Calculated properties

When a (110) slab of Bi4NiRh (P2/m) (sites: 1) is calculated with RPA, on RPBE's structures, the OOH adsorption energy (RPA) is 3.74 eV.